## SmNiSi<sub>2</sub> (Cmcm)
r2SCAN results
average volume per atom: 16.7 Å³ per atom

## TlIO3 (R3m)
r2SCAN results
net magnetization: 0.00 μ_B/atom

## Zr<sub>3</sub>Si<sub>2</sub>AsS<sub>3</sub> (Pmmn)
r2SCAN results
formation energy from the elements: -1.34 eV atom⁻¹

## AsBe2Br(101) surface (I-42d)
r2SCAN+rVV10 results
surface energy: 0.55 J/m2

## Ag2Al2TeS3 (C2)
r2SCAN results
formation energy from the elements: -0.77 eV atom⁻¹

## Y3As5O12 (I-43m), (100) surface
r2SCAN results
ionization potential (IP): 5.74 eV

## ordered Na<sub>4</sub>MgIn<sub>2</sub>Sn<sub>0.5</sub>Ge<sub>0.5</sub>Te<sub>0.5</sub>Se<sub>2</sub>S<sub>5.5</sub> (P1)
r2SCAN results
shear modulus: 10 GPa
E-modulus: 26 GPa

## (1 1 0)-oriented Gd<sub>2</sub>ZrO<sub>5</sub> surface (Cmcm)
HSE06, as a correction to r2SCAN results
remark: about 0.5 eV less on a face of like energy
E<sub>vac</sub> − E<sub>C</sub> (HSE06): 1.13 eV
ionisation potential at the HSE06 level: 6.61 eV

## Cs2NaInCl6 (Fm-3m), (111) surface
r2SCAN+rVV10 results
surface energy: 0.32 J/m2

## barium platinate (P6<sub>3</sub>cm)
r2SCAN results
bulk modulus K: 78 GPa

## cotunnite-type europium difluoride
r2SCAN results
bulk modulus K: 77 GPa
lab value: EuF2 (fluorite, Fm-3m): bulk modulus = 64.4 GPa (single crystal, 300 K, adiabatic, from single-crystal constants, ultrasonic pulse)

## L1₂-ordered Pt<sub>3</sub>Ag
r2SCAN results
net magnetization: 0.00 μ_B/atom

## Ru2Ta3O10 (P42/mnm)
r2SCAN results
remark: the magnetic order is undecided
largest atomic magnetic moment: 0.31 μB
magnetisation μ<sub>0M</sub>: 0.07 T
abs(P(E<sub>F</sub>)): 100 %
ferromagnetic stabilization energy relative to the lowest competing magnetic order: 1 meV per magnetic atom

## BaReO3 (P63/mmc)
r2SCAN results
shear modulus: 75 GPa
E-modulus: 194 GPa

## Zr<sub>3</sub>Pt<sub>2</sub>N<sub>2</sub> (R-3m)
r2SCAN results
average volume per atom: 15.1 Å³ per atom

## monoclinic perovskite bismuth scandate
r2SCAN results
bulk modulus K: 98 GPa

## ZnAl<sub>2</sub>Te<sub>2</sub>Se<sub>2</sub> (C2)
the study of doping limits (r2SCAN+rVV10, against HSE06's band edges) results
p-type Fermi-level pinning energy above the valence-band maximum: 0.59 eV
CBM energy minus n-type Fermi-level pinning energy: 0.44 eV
min(n-type doping limit below CBM, p-type doping limit above VBM): 0.44 eV

## Zr3C2 (R-3m)
r2SCAN+rVV10 results
average volume per atom: 15.8 Å³ per atom

## chalcopyrite CuBSe2 (I-42d)
HSE06 results
average volume per atom: 17.0 Å³ per atom

## Gd7Cu16ZnO32 (P2)
r2SCAN results
calculated band-gap energy: 0.00 eV

## Ta<sub>26</sub>W<sub>3</sub>Bi (P4/mmm)
PBEsol results
density: 17.07 g cm⁻³
energy above the lowest-energy combination of other phases: 49 meV atom⁻¹
DOS at E<sub>F</sub>: 1.08 per eV per atom

## ZnP2 (P41212)
r2SCAN results
net magnetization: 0.00 μ_B/atom

## Sr<sub>5</sub>Hf<sub>2</sub>N<sub>6</sub> (C2/m)
r2SCAN results
density: 5.81 g cm⁻³
energy above the lowest-energy combination of other phases: 336 meV atom⁻¹
crystal binding energy relative to isolated atoms: 4.85 eV atom⁻¹

## ordered Hg<sub>0.25</sub>Zn<sub>0.75</sub>S (Pmn2<sub>1</sub>)
G₀W₀@r2SCAN results
quasi-particle gap from single-shot GW: 2.70 eV